Crystal  Symmetry  Theory  Result  expt.
CaAgVO4  Cmcm  HSE06 hybrid DFT  calculated smallest direct gap 3.88 eV  -
RhAsS  P213  r²SCANh  calculated smallest direct gap 2.28 eV; volumetric mass density 7.19 g/cm³  RhAsS (pyrite type, Pa-3): density 7.22 g/cm³ (298 K, X-ray density)